Computed values

crystal; symmetry; theory; result
BaZn2O3; Immm; r2SCAN; "ω_max 607 1/cm; maximum ωLO(Γ) 607 1/cm; phonon band center 254 1/cm; θD (from mean phonon frequency) 487 K; maximum phonon gap 20 1/cm; zero-point energy correction 47.2 meV per atom"
K2SnSe3; P-1; r2SCAN+rVV10; "ω_max 286 1/cm; maximum ωLO(Γ) 286 1/cm; phonon band center 117 1/cm; θD (from mean phonon frequency) 225 K; maximum phonon gap 30 1/cm; zero-point energy correction 21.8 meV per atom"
hexagonal NdPO₄; -; r2SCAN; "ω_max 1156 1/cm; maximum ωLO(Γ) 1156 1/cm; phonon band center 466 1/cm; θD (from mean phonon frequency) 893 K; maximum phonon gap 319 1/cm; zero-point energy correction 86.6 meV per atom"
α-VO₄Te; -; r2SCAN+U; "ω_max 860 1/cm; maximum ωLO(Γ) 860 1/cm; phonon band center 377 1/cm; θD (from mean phonon frequency) 722 K; maximum phonon gap 27 1/cm; zero-point energy correction 70.0 meV per atom"
Sr3MgGeN4; Pnna; r2SCAN; "ω_max 665 1/cm; maximum ωLO(Γ) 665 1/cm; phonon band center 303 1/cm; θD (from mean phonon frequency) 581 K; maximum phonon gap 7 1/cm; zero-point energy correction 56.3 meV per atom"
AlMgY; P-62m; r2SCAN; "ω_max 330 1/cm; phonon band center 190 1/cm; θD (from mean phonon frequency) 365 K; maximum phonon gap 0 1/cm; zero-point energy correction 35.4 meV per atom; specific heat at constant volume at 298 K 0.494 J/(g K)"
WFe₂Ba₃O₉; P6₃mc; r2SCAN+U; "ω_max 805 1/cm; phonon band center 303 1/cm; θD (from mean phonon frequency) 581 K; maximum phonon gap 67 1/cm; zero-point energy correction 56.3 meV per atom; specific heat at constant volume at 298 K 0.357 J/(g K)"
MoSi2-type ZnTi₂; I4/mmm; r2SCAN; "ω_max 292 1/cm; phonon band center 187 1/cm; θD (from mean phonon frequency) 358 K; maximum phonon gap 0 1/cm; zero-point energy correction 34.7 meV per atom; specific heat at constant volume at 298 K 0.431 J/(g K)"
CoHf₄P; P4/mcc; r2SCAN; "ω_max 305 1/cm; phonon band center 146 1/cm; θD (from mean phonon frequency) 280 K; maximum phonon gap 7 1/cm; zero-point energy correction 27.2 meV per atom; specific heat at constant volume at 298 K 0.177 J/(g K)"
Ni₄Zr₃Sb₂As₂; I-42m; r2SCAN; "ω_max 270 1/cm; maximum ωLO(Γ) 268 1/cm; phonon band center 178 1/cm; θD (from mean phonon frequency) 341 K; maximum phonon gap 0 1/cm; zero-point energy correction 33.1 meV per atom"
CdCa₂P₂; Cmc2₁; r2SCAN; "ω_max 341 1/cm; maximum ωLO(Γ) 341 1/cm; phonon band center 181 1/cm; θD (from mean phonon frequency) 347 K; maximum phonon gap 0 1/cm; zero-point energy correction 33.7 meV per atom"
BaSr3Si2; Pmc21; r2SCAN; "ω_max 245 1/cm; maximum ωLO(Γ) 245 1/cm; phonon band center 120 1/cm; θD (from mean phonon frequency) 231 K; maximum phonon gap 23 1/cm; zero-point energy correction 22.3 meV per atom"